Simulation summary

With DFT (r2SCAN), we obtain for Sc3GaO6 [Cmc2_1] a bulk modulus of 173 GPa.
With DFT (r2SCAN), we obtain for La8ZnIn2 [C2/m] a bulk modulus of 35 GPa.
Calculations on LaWBO6 [P21] with DFT (r2SCAN) yield a bulk modulus of 113 GPa.
With DFT (r2SCAN), we obtain for Mo9Se11 [P6_3/m] a bulk modulus of 36 GPa.
With DFT (r2SCAN), we obtain for Ni3Sb2Se2 [C2/m] a bulk modulus of 93 GPa.
Calculations on Mg2Cu3Zn [R-3m] with DFT (r2SCAN) yield a bulk modulus of 98 GPa.
With DFT (r2SCAN), we obtain for tetragonal dimolybdenum nitride a bulk modulus of 320 GPa. In the lab, Mo2N (phase not stated) shows a bulk modulus of 301 GPa.
Calculations on LaCu2AlGe [P4/nmm] with DFT (r2SCAN) yield a bulk modulus of 99 GPa.
With DFT (r2SCAN), we obtain for Pd3CuZn4 [P4/mmm] a bulk modulus of 153 GPa.
With DFT (r2SCAN), we obtain for Y2Co2Cu [Immm] a bulk modulus of 92 GPa.
With DFT (r2SCAN), we obtain for Ca2Ru2Ga2C [C2/m] a bulk modulus of 76 GPa.
Calculations on In2SnS4 [Cmcm] with DFT (r2SCAN) yield a bulk modulus of 65 GPa.
Calculations on Ba2ZnSb2 [Ibam] with r2SCAN+rVV10 yield a bulk modulus of 36 GPa.
Calculations on SrTeSe2 [Pm] with r2SCAN+rVV10 yield a bulk modulus of 34 GPa.
With DFT (r2SCAN), we obtain for Sr2Pt4AuIn3 [P-4m2] a bulk modulus of 93 GPa.
Calculations on HfPdCuIn [F-43m] with DFT (r2SCAN) yield a bulk modulus of 148 GPa.